Computed values

[r²SCAN] orthorhombic Hf2Ag3B3 (Cmcm, no. 63): density = 11.02 g/cm³
[r²SCAN] monoclinic W2CuSn (P21/m, no. 11): magnetic moment = 0.00 μB/atom
[r²SCAN] orthorhombic Cr3SiTe4 (Cmmm, no. 65), non-spin-polarized: density = 5.46 g/cm³, cohesive energy = 2.76 eV/atom, states at Fermi level = 0.924 per eV per atom
[r2SCAN+rVV10] orthorhombic HfNb2O7 (Ima2, no. 46): volume = 12.2 Å³/atom
[r²SCAN] monoclinic Zn3Sb2As4 (P21, no. 4): formation energy = -0.18 eV/atom
[r2SCAN+rVV10] orthorhombic BaSi2 (Pnma, no. 62): magnetic moment = 0.00 μB/atom
[r²SCAN] tetragonal Mn4Pt2Zn2C(111) surface (P4/mmm, no. 123) (remark: perhaps lowered by a distortion): surface energy = 1.72 J/m2
[r²SCAN] tetragonal Fe6CoRh2 (I4/mmm, no. 139): magnetic moment = 2.39 μB/atom
[r2SCAN+rVV10] monoclinic InSe: volume = 26.6 Å³/atom
[r²SCAN] monoclinic YCu3O6 (C2/c, no. 15): computed band gap = 0.56 eV
[anisotropic Eliashberg theory in PBEsol] cubic Ta3MoMn4 (Im-3m, no. 229): superconducting temperature by anisotropic Eliashberg theory = 0.2 K
[r²SCAN] InThMo2N5 (P-1): formation energy = -0.73 eV/atom
[HSE] monoclinic Ba4Ca3MgSi4 (Pm, no. 6): computed least direct gap = 0.71 eV
[r2SCAN+rVV10] FeGeS2 (Pnma): density = 4.02 g/cm³, cohesive energy = 4.13 eV/atom
[r2SCAN+U+rVV10] Ta2MoO7 (P4/mmm): formation energy = -2.62 eV/atom
[r2SCAN+rVV10] trigonal SnW2Se6 (P312, no. 149): volume = 23.0 Å³/atom
[r2SCAN+rVV10] CaBi2SiO6 (Cmc21): volume = 14.2 Å³/atom
[r²SCAN] trigonal FeNi3Al2 (P-3m1, no. 164): states at Fermi level = 0.623 per eV per atom
[r2SCAN+DMFT at 600 K with a fixed double counting, paramagnetic] Ba2Fe3PdAs4 (P42/mcm), double counting: fixed, bands: r2scan, kelvin: 600: paramagnet's gap by DMFT = 0.0 eV, paramagnet's largest lasting local moment along one axis by DMFT = 1.30 μB, largest instantaneous local moment along one axis by DMFT = 2.22 μB
[r2SCAN+rVV10] orthorhombic Ni4Pd(110) surface (Immm, no. 71): work function = 4.89 eV
[r2SCAN+rVV10] monoclinic In4As2Se3 (Cc, no. 9): volume = 28.5 Å³/atom
[r2SCAN+rVV10] tetragonal Co2Zn3 (I4/mmm, no. 139): formation energy = 0.01 eV/atom
[r²SCAN] Na6MgSi8 (Pa-3): volume = 25.9 Å³/atom
[r2SCAN+U] orthorhombic CuCoInO4 (Imma, no. 74): largest atomic moment = 0.66 μB, magnetisation = 0.00 T, lead of parallel spins over the best other order = -9 meV per magnetic atom